At the PBE level, LaRhSi₃ (space group I4mm, #107) shows a density of 5.973 g/cm3, a mean nearest-neighbour (NN) spacing of 2.547 angstrom, a cell length a of 4.284 angstrom, a length of lattice vector c of 9.878 angstrom and an average of the 5 shortest interatomic distances from the Rh site of 2.395 angstrom. Experiment gives it a = 4.269, c = 9.829 Å (BaNiSn3 type, powder x-ray diffraction).
At the PBEsol level, magnesium germanium nitride (MgGeN₂) (space group R3m, #160) shows a lowest Γ-point phonon frequency excluding acoustic modes (imaginary reported as negative) of 150.5 1/cm.
According to PBEsol, strontium aluminum niobate (Sr₂AlNbO₆) (space group P4/mmm, #123) (remark: doubtful) has a harmonic average of the effective mass of holes over crystal directions of 1.216 m_e.
At the PBEsol level, Si₃CGe₂ (space group Imm2, #44) (+3% (001) biaxial strain) shows a cell volume per atom of 18 A^3/atom.